Computed values

We ran ωB97M-V//ωB97X-D3(BJ) on gaseous ZnMe(OiPr) (name: isopropoxo(methyl)zinc) (remark: not checked against measurements) and found that its IE_v is 9.22 eV and its IP_ad is 8.80 eV.
We ran r²SCAN on wurtzite AlN with Sc on 20.8% of the cation sites (stress-free, one quasi-random Al38Sc10N48 cell, single domain) and found that its 33 component of the piezoelectric strain tensor d is 11.0 pm/V, its 31 component of the piezoelectric strain tensor d is -4.2 pm/V, its 15 component of the piezoelectric strain tensor d is -2.6 pm/V and its d$_{33,f}$ with in-plane substrate clamping, along c is 7.24 pm/V.
We ran harmonic transition-state theory on RPBE//rev-vdW-DF2 on the reaction Ti(N(CH3)2)2* → Ti(N(CH3)2)* + N(CH3)2* on Si/Ti-terminated C54-TiSi2(131) (axes a < b < c) and found that its log10(k$_f$/s⁻¹) at 200 °C is -4.8, its log10(k$_f$/s⁻¹) at 300 °C is -1.7, its log10(k$_f$/s⁻¹) at 400 °C is 0.5 and its 300 °C reverse rate constant per site at unit coverages, log10(k/s⁻¹) is 5.6.
When a C atom (in CH3AlCl; bonded to 3 H and Al) of reacted AlMe2Cl (split into CH3AlClF (with F from the slab, on F) and CH3 (on Si)) on silicon (100) surface in the 2×1 reconstruction with one fluorine atom bonded to each dimer atom (adsorbate coverage of 0.85 per nm²) is calculated with r2SCAN+rVV10 (remark: other products may be lower), the r(C-H) is 1.09 angstrom, the r(C-Al) is 1.92 angstrom and the height along the surface normal, measured from the adsorbate-free slab's topmost heavy atom is 2.4 angstrom.
We ran transition-state theory on ωB97M-V//PBE0-D3(BJ) on the gas-phase reaction GeCl3(OEt) → GeCl3(OH) + C2H4 (remark: not checked against measurements) and found that its log10 of the HPL rate constant k∞ in s⁻¹ at 200 °C is -13.4, its log10 of the HPL rate constant k∞ in s⁻¹ at 300 °C is -8.6 and its log10 of the HPL rate constant k∞ in s⁻¹ at 400 °C is -5.2.
We ran PBE0-D3(BJ)/SMD//B3LYP-D4 on acid hydrolysis of the P–O bond in PO(OH)$_2$-OSi(OH)$_3$ (a cluster model of phosphosilicate glass) by H$_3$O⁺ in aqueous solution (associative attack at 1 molar etchant, with 3 more water molecules included explicitly) (remark: this method missed its lab check; in ωB97M-V/SMD it lies below a neighboring minimum, so is no barrier from that side; probably too high, as the hydronium must stay beside the bond) and found that its relative Gibbs energy of TS1 (P-O bond forming and H transfer, 25 °C, separated reactants taken as zero) is 102.6 kJ/mol.
When an H atom (neighbours Zn at 1.73 Å (which has 4 O), Zn at 1.76 Å (4 O); nearest O at 2.44 and 2.47 Å) at interstitial H (charge 0; as H on metal; nearest metals Zn at 1.7 Å, Zn at 1.8 Å, Zn at 2.9 Å, Zn at 3.2 Å and Zn at 3.2 Å) in amorphous indium-zinc oxide (1:5 In:Zn) is calculated with r²SCAN (remark: a learned potential made the glass; this form is never the stable one in HSE06), the one-third of the trace of the ¹H hyperfine tensor is 568 MHz, the smallest-magnitude principal value of the ¹H hyperfine tensor is 568 MHz, the intermediate-magnitude principal value of the ¹H hyperfine tensor is 569 MHz and the ¹H A-tensor principal value (largest by absolute value) is 569 MHz.
When the reaction FC6H4NH2 → C6H5FN* + H* (by N-H scission) on bare Ru(0001) (1.01 nm² cell) is calculated with r2SCAN+rVV10 (remark: not checked against measurements), the reaction energy to the adsorbed products relative to the separated reactants (annealed surface) is -3.34 eV.
We ran GGA-PBEsol on rhombohedral Zr$_3$O in R32, rhombohedral (r2SCAN-optimized geometry) and found that its (ρ₀λ)_a, constant mean free path is 50.8 ×10⁻¹⁶ Ω m², its product of bulk resistivity and electron mean free path for current along c, with constant mean free path is 24.3 ×10⁻¹⁶ Ω m² and its ρ·λ (constant-MFP model, with ρ taken as 3/Tr σ) is 37.2 ×10⁻¹⁶ Ω m².
When Ru diffusing by the vacancy mechanism in hexagonal ZrB$_2$ in P6/mmm, hexagonal (replacing zirconium, with a zirconium-site vacancy as its partner) is calculated with PBEsol on r2SCAN geometries (remark: not checked against measurements; an upper bound; activation energies built on it missed their lab check), the barrier to migration parallel to the (001) plane is 5.31 eV, the E$_m$ (3D), upper bound is 7.98 eV and the peak energy of the highest impurity–vacancy exchange step, measured from the most strongly bound impurity–vacancy pair is 4.27 eV.
When the 14 Ga atoms in non-crystalline In–Ga–Zn oxide with [In]:[Ga]:[Zn] = 2:1:2 (defect-free quenched configuration #3) is calculated with r²SCAN (remark: not checked against measurements; a learned potential made the glass), the initial-state Ga 1s core-level shift (CLS) from the mean binding energy of all Ga sites, averaged over the 10 with 4 O nearest neighbours is 0.02 eV and the initial-state Ga 1s core-level shift (CLS) from the mean binding energy of all Ga sites, averaged over the 4 with 5 O nearest neighbours is -0.06 eV.
When tetragonal P42/nmc HfO$_2$ with In substituting 6.25% of the cation sites and charge-compensating vacancies on 1.56% of the O sites (epitaxially strained to the (111) plane of the polar phase at 0% biaxial strain, in its own lowest-energy orientation, single Hf$_{30}$In$_2$O$_{63}$ SQS) is calculated with r2SCAN+rVV10 (remark: the tetragonal cell is distorted, and is tetragonal only on average), the density is 10.303 g cm⁻³ and the effective polar phonon wavenumber is 247 1/cm.
We ran ωB97X-D3(BJ) on gaseous BH(NH3) (name: amminehydridoboron) (remark: a ground state's spin is unsure) and found that its q$_{Hirshfeld}$(B) is -0.27 e, its Hirshfeld charge of the monatomic H ligand on the B center is -0.11 e and its net charge on the ammine ligand from Hirshfeld population analysis is 0.38 e.
We ran LAK on pyrite CuTe$_2$ (r2SCAN-optimized geometry) and found that its Fermi velocity averaged over the Fermi surface is 4.46 ×10⁵ m/s.
We ran rev-vdW-DF2//r2SCAN+rVV10 on the reaction Ru(tmm)(CO)3 → C7H5O3Ru* + H* (by C-H scission; Ru(tmm)(CO)3 = tricarbonyl(trimethylenemethane)ruthenium) at a full inhibitor layer of aniline (bound by aniline → C6H6N* + ½ H2; 2.0 per nm²), less one molecule per cell, on bare W(110) (1.48 nm² cell) (remark: not checked against measurements) and found that its transition-state level, with the zero of energy at the separated reactants is -5.11 eV, its E$_{TS}$ − E$_{IS}$, with the adsorbed state as initial state (IS) is 0.35 eV, its ΔE$_{TS}$, inhibited minus uninhibited surface, each at its best site is -0.11 eV and its adsorbed-product state energy with respect to the isolated reactants is -6.08 eV.
We ran r2SCAN+rVV10 on an anatase TiO$_2$/ZrO$_2$ (001) superlattice (1 and 1 cation planes in turn, stress-free, space group C2, the ideal anatase cell's axes a ≤ b) (remark: not checked against measurements) and found that its lattice constant a is 3.913 angstrom, its lattice parameter b is 3.913 angstrom, its unit-cell edge length c is 10.074 angstrom, its formula unit volume V$_{fu}$ is 38.55 Å3 and its maximum deviation of the cell angles from 90° is 0.6 °.